MgCu2SiS2Se2 [C2] by PET-MAD-S 1.6 (machine-learned potential) → VRH shear modulus G 25.99 GPa, E$_{Hill}$ 69.29 GPa, Poisson's ratio (Hill) 0.333, v$_L$ (polycrystal) 5.016 km/s, polycrystalline transverse sound velocity 2.509 km/s, θ$_D$ from elastic constants 307.7 K
Y$_4$SiSe$_3$ [I4/mmm] by PET-OMat-S (machine-learned potential) → VRH shear modulus G 42.13 GPa, E$_{Hill}$ 105.8 GPa, elastic stiffness constant C$_{11}$ 184.8 GPa, elastic stiffness constant C$_{12}$ 19.37 GPa, elastic stiffness constant C$_{13}$ 19.65 GPa, elastic stiffness constant C$_{33}$ 165.4 GPa
elpasolite Cs$_2$NaYbF$_6$ by SevenNet-0 (machine-learned potential) → VRH shear modulus G 15.02 GPa, E$_{Hill}$ 38.99 GPa, elastic stiffness constant C$_{11}$ 54.58 GPa, elastic stiffness constant C$_{12}$ 20.88 GPa, elastic stiffness constant C$_{44}$ 13.92 GPa, Poisson's ratio (Hill) 0.298
PbZnTe2 [C2/m] by SevenNet-0 (machine-learned potential) → VRH shear modulus G 10.21 GPa, E$_{Hill}$ 26.32 GPa, Poisson's ratio (Hill) 0.289, v$_L$ (polycrystal) 2.266 km/s, polycrystalline transverse sound velocity 1.235 km/s, θ$_D$ from elastic constants 128.2 K
Mg$_2$Hg$_2$S$_3$Se [R3m] by PET-OMAD-S (machine-learned potential) → VRH shear modulus G 13.91 GPa, E$_{Hill}$ 38.42 GPa, elastic stiffness constant C$_{11}$ 78.88 GPa, elastic stiffness constant C$_{12}$ 45.68 GPa, elastic stiffness constant C$_{13}$ 38.85 GPa, elastic stiffness constant C$_{33}$ 80.42 GPa
AuRhS2 [P2/c] by PET-OMat-S (machine-learned potential) → VRH shear modulus G 34.83 GPa, E$_{Hill}$ 93.86 GPa, Poisson's ratio (Hill) 0.347, v$_L$ (polycrystal) 4.306 km/s, polycrystalline transverse sound velocity 2.082 km/s, θ$_D$ from elastic constants 262.0 K
NaPuCO5 [P6_3/mmc, #194] by r²SCAN → VRH shear modulus G 25.94 GPa, E$_{Hill}$ 66.12 GPa, elastic stiffness constant C$_{11}$ 147.1 GPa, elastic stiffness constant C$_{12}$ 62.74 GPa, elastic stiffness constant C$_{13}$ 9.08 GPa, elastic stiffness constant C$_{33}$ 56.65 GPa
Ag$_4$Sn [R$\bar{3}$m] by MACE-MPA-0 (machine-learned potential) → VRH shear modulus G 14.26 GPa, E$_{Hill}$ 39.74 GPa, elastic stiffness constant C$_{11}$ 85.56 GPa, elastic stiffness constant C$_{12}$ 55.75 GPa, elastic stiffness constant C$_{13}$ 46.52 GPa, elastic stiffness constant C$_{33}$ 89.91 GPa
Ta$_2$Cu [Fmmm] by MACE-MPA-0 (machine-learned potential) → VRH shear modulus G 52.48 GPa, E$_{Hill}$ 141.7 GPa, Poisson's ratio (Hill) 0.350, v$_L$ (polycrystal) 3.972 km/s, polycrystalline transverse sound velocity 1.910 km/s, θ$_D$ from elastic constants 251.8 K
Cr$_4$Mg [I4/m] by PET-OMat-S (machine-learned potential) → VRH shear modulus G 44.28 GPa, E$_{Hill}$ 120.9 GPa, elastic stiffness constant C$_{11}$ 199.1 GPa, elastic stiffness constant C$_{12}$ 129.6 GPa, elastic stiffness constant C$_{13}$ 96.78 GPa, elastic stiffness constant C$_{33}$ 307.7 GPa
Ti$_3$MoCu$_3$ [R3m] by EAM (force field) → VRH shear modulus G 31.53 GPa, E$_{Hill}$ 86.28 GPa, elastic stiffness constant C$_{11}$ 162.3 GPa, elastic stiffness constant C$_{12}$ 79.89 GPa, elastic stiffness constant C$_{13}$ 75.52 GPa, elastic stiffness constant C$_{33}$ 199.4 GPa
AlInPSb [Pm] by MACE-MPA-0 (machine-learned potential) → VRH shear modulus G 24.99 GPa, E$_{Hill}$ 65.57 GPa, Poisson's ratio (Hill) 0.312, estimated Vickers hardness (empirical correlation) 3.773 GPa, v$_L$ (polycrystal) 4.538 km/s, polycrystalline transverse sound velocity 2.372 km/s
Cs$_4$MgCdSi$_2$ [C2/m] by GGA-PBEsol → VRH shear modulus G 5.79 GPa, E$_{Hill}$ 15.26 GPa, Poisson's ratio (Hill) 0.317, v$_L$ (polycrystal) 2.377 km/s, polycrystalline transverse sound velocity 1.230 km/s
Ag$_8$Cd [I4/mmm] by PET-MAD-S 1.6 (machine-learned potential) → VRH shear modulus G 28.51 GPa, E$_{Hill}$ 76.69 GPa, elastic stiffness constant C$_{11}$ 130.3 GPa, elastic stiffness constant C$_{12}$ 45.76 GPa, elastic stiffness constant C$_{13}$ 71.72 GPa, elastic stiffness constant C$_{33}$ 103.8 GPa
Ti$_3$Ga$_3$Al$_2$ [Pmmm] by PET-OMAD-S (machine-learned potential) → VRH shear modulus G 66.18 GPa, E$_{Hill}$ 163.9 GPa, Poisson's ratio (Hill) 0.238, v$_L$ (polycrystal) 5.909 km/s, polycrystalline transverse sound velocity 3.463 km/s, θ$_D$ from elastic constants 460.5 K
KB$_2$AsO$_6$ [R$\bar{3}$] by SevenNet-0 (machine-learned potential) → VRH shear modulus G 37.96 GPa, E$_{Hill}$ 93.94 GPa, elastic stiffness constant C$_{11}$ 205.0 GPa, elastic stiffness constant C$_{12}$ 28.04 GPa, elastic stiffness constant C$_{13}$ 28.08 GPa, elastic stiffness constant C$_{33}$ 55.12 GPa
AgAlTe2 [I-42d] by GGA-PBEsol → VRH shear modulus G 17.58 GPa, E$_{Hill}$ 47.21 GPa, elastic stiffness constant C$_{11}$ 66.19 GPa, elastic stiffness constant C$_{12}$ 42.24 GPa, elastic stiffness constant C$_{13}$ 42.94 GPa
AgCu$_2$AsSe$_4$ [I$\bar{4}$2m] by SevenNet-l3i5 (machine-learned potential) → VRH shear modulus G 11.98 GPa, E$_{Hill}$ 33.39 GPa, elastic stiffness constant C$_{11}$ 65.07 GPa, elastic stiffness constant C$_{12}$ 49.97 GPa, elastic stiffness constant C$_{13}$ 45.91 GPa, elastic stiffness constant C$_{33}$ 58.84 GPa
In6AsSb5 [Pmm2] by GGA-PBEsol → VRH shear modulus G 20.84 GPa, E$_{Hill}$ 54.07 GPa, Poisson's ratio (Hill) 0.297, estimated Vickers hardness (empirical correlation) 3.147 GPa, v$_L$ (polycrystal) 3.572 km/s, polycrystalline transverse sound velocity 1.919 km/s
Sr$_4$RhAg$_3$ [R$\bar{3}$m] by PET-OMat-S (machine-learned potential) → VRH shear modulus G 15.52 GPa, E$_{Hill}$ 40.41 GPa, elastic stiffness constant C$_{11}$ 53.77 GPa, elastic stiffness constant C$_{12}$ 25.42 GPa, elastic stiffness constant C$_{13}$ 21.67 GPa, elastic stiffness constant C$_{33}$ 60.55 GPa
Ba$_2$Zr$_2$N$_5$ [P4/mmm], on the lattice of Ba2Zr2O5 by SevenNet-0 (machine-learned potential) → VRH shear modulus G 34.73 GPa, E$_{Hill}$ 94.65 GPa, elastic stiffness constant C$_{11}$ 181.0 GPa, elastic stiffness constant C$_{12}$ 143.1 GPa, elastic stiffness constant C$_{13}$ 88.21 GPa, elastic stiffness constant C$_{33}$ 111.4 GPa
TiP2O6F2 [P-3] by SevenNet-0+D3(BJ) (machine-learned potential) → VRH shear modulus G 20.55 GPa, E$_{Hill}$ 48.36 GPa, elastic stiffness constant C$_{11}$ 89.35 GPa, elastic stiffness constant C$_{12}$ -10.09 GPa, elastic stiffness constant C$_{13}$ 19.25 GPa, elastic stiffness constant C$_{33}$ 21.46 GPa
AlGaTa$_2$O$_8$ [Cm] by MACE-MPA-0 (machine-learned potential) → VRH shear modulus G 68.61 GPa, E$_{Hill}$ 181.1 GPa, Poisson's ratio (Hill) 0.320, v$_L$ (polycrystal) 6.330 km/s, polycrystalline transverse sound velocity 3.257 km/s, θ$_D$ from elastic constants 467.2 K
Cu$_2$Sn$_3$Pb [Pn$\bar{3}$m] by PET-OMat-S (machine-learned potential) → VRH shear modulus G 15.45 GPa, E$_{Hill}$ 42.61 GPa, elastic stiffness constant C$_{11}$ 96.98 GPa, elastic stiffness constant C$_{12}$ 39.74 GPa, elastic stiffness constant C$_{44}$ 9.96 GPa, Poisson's ratio (Hill) 0.379
VCu8 [I4/mmm] by PET-OMat-S (machine-learned potential) → VRH shear modulus G 43.09 GPa, E$_{Hill}$ 117.1 GPa, elastic stiffness constant C$_{11}$ 209.7 GPa, elastic stiffness constant C$_{12}$ 72.98 GPa, elastic stiffness constant C$_{13}$ 128.7 GPa, elastic stiffness constant C$_{33}$ 159.7 GPa
MgFePdPt [Pmm2] by PET-OMat-S (machine-learned potential) → VRH shear modulus G 55.77 GPa, E$_{Hill}$ 147.6 GPa, highest Γ-point phonon frequency of the simulation cell 356.3 1/cm, configurational energy (Pmmm ordering taken as zero) -2.409 meV per atom, Poisson's ratio (Hill) 0.323, v$_L$ (polycrystal) 4.501 km/s
Co$_2$Pd$_2$Ni$_3$ [R3m] by SevenNet-l3i5 (machine-learned potential) → VRH shear modulus G 58.80 GPa, E$_{Hill}$ 160.3 GPa, elastic stiffness constant C$_{11}$ 333.9 GPa, elastic stiffness constant C$_{12}$ 169.0 GPa, elastic stiffness constant C$_{13}$ 94.69 GPa, elastic stiffness constant C$_{33}$ 374.0 GPa
Ir$_7$In [Fm$\bar{3}$m], on the lattice of Pt7In by GGA-PBEsol → VRH shear modulus G 144.5 GPa, E$_{Hill}$ 363.2 GPa, elastic stiffness constant C$_{11}$ 400.2 GPa, elastic stiffness constant C$_{12}$ 173.4 GPa, elastic stiffness constant C$_{44}$ 169.9 GPa, Poisson's ratio (Hill) 0.257
FeNi$_8$Cu$_2$ [C2/m] by MACE-MPA-0 (machine-learned potential) → VRH shear modulus G 81.61 GPa, E$_{Hill}$ 212.9 GPa, Poisson's ratio (Hill) 0.304, v$_L$ (polycrystal) 5.743 km/s, polycrystalline transverse sound velocity 3.046 km/s, θ$_D$ from elastic constants 453.0 K
Sc$_3$Pt$_2$Ag [P4/mmm] by MACE-MPA-0 (machine-learned potential) → VRH shear modulus G 37.08 GPa, E$_{Hill}$ 99.21 GPa, elastic stiffness constant C$_{11}$ 134.9 GPa, elastic stiffness constant C$_{12}$ 88.37 GPa, elastic stiffness constant C$_{13}$ 83.21 GPa, elastic stiffness constant C$_{33}$ 137.1 GPa
Fe$_2$Pt$_2$Ni$_5$ [C2/m] by MACE-MPA-0 (machine-learned potential) → VRH shear modulus G 79.95 GPa, E$_{Hill}$ 211.6 GPa, Poisson's ratio (Hill) 0.323, v$_L$ (polycrystal) 5.083 km/s, polycrystalline transverse sound velocity 2.599 km/s, θ$_D$ from elastic constants 374.5 K
FeO$_4$ [I$\bar{4}$2m], on the lattice of RuO4 by r²SCAN+D3(BJ) → VRH shear modulus G 3.62 GPa, E$_{Hill}$ 8.58 GPa, elastic stiffness constant C$_{11}$ 12.99 GPa, elastic stiffness constant C$_{12}$ -1.39 GPa, elastic stiffness constant C$_{13}$ 1.96 GPa